orthorhombic Ra2Pd2Au in Cmmm, No. 65
functional: r2SCAN meta-GGA
rigidity modulus: 13 GPa
modulus of elasticity: 35 GPa

cubic LiPdBe4 in F-43m, No. 216
functional: r2SCAN meta-GGA
rigidity modulus: 80 GPa
modulus of elasticity: 195 GPa

rhombohedral La3Mg2As2S2 in R-3m, No. 166
functional: r²SCAN+rVV10
rigidity modulus: 43 GPa
modulus of elasticity: 109 GPa

orthorhombic BaIn2Te4 in Cccm, No. 66
functional: r²SCAN+rVV10
rigidity modulus: 14 GPa
modulus of elasticity: 36 GPa

hexagonal K2HfTe2Cl in P63/mmc, No. 194
functional: r²SCAN+rVV10
rigidity modulus: 21 GPa
modulus of elasticity: 53 GPa

orthorhombic BaEr2PtO5 in Pnma, No. 62
functional: r2SCAN meta-GGA
rigidity modulus: 58 GPa
modulus of elasticity: 150 GPa

Be3TeO6 in R-3
functional: r2SCAN meta-GGA
rigidity modulus: 56 GPa
modulus of elasticity: 138 GPa

Na3Cu3SeS2 in Pmmn
functional: r²SCAN+rVV10
rigidity modulus: 28 GPa
modulus of elasticity: 72 GPa

hexagonal ScCrBC in P63mc, No. 186
functional: r2SCAN meta-GGA
rigidity modulus: 135 GPa
modulus of elasticity: 328 GPa

monoclinic Mg5In6 in C2/m, No. 12
functional: r2SCAN meta-GGA
rigidity modulus: 18 GPa
modulus of elasticity: 47 GPa

cubic KRuO3 in Pm-3m, No. 221
functional: r²SCAN+U
rigidity modulus: 97 GPa
modulus of elasticity: 235 GPa

monoclinic NbWReS6 in P21/m, No. 11
functional: r2SCAN meta-GGA
rigidity modulus: 29 GPa
modulus of elasticity: 71 GPa

orthorhombic BeCo2O4 in Imma, No. 74
functional: r2SCAN meta-GGA
rigidity modulus: 142 GPa
modulus of elasticity: 355 GPa

ScTe in P63/mmc
functional: r²SCAN+rVV10
rigidity modulus: 35 GPa
modulus of elasticity: 91 GPa

tetragonal Cr3O4 in I41/amd, No. 141
functional: r²SCAN+U
rigidity modulus: 72 GPa
modulus of elasticity: 190 GPa

orthorhombic RbGeF3 in Pna21, No. 33
functional: r2SCAN meta-GGA
rigidity modulus: 7 GPa
modulus of elasticity: 18 GPa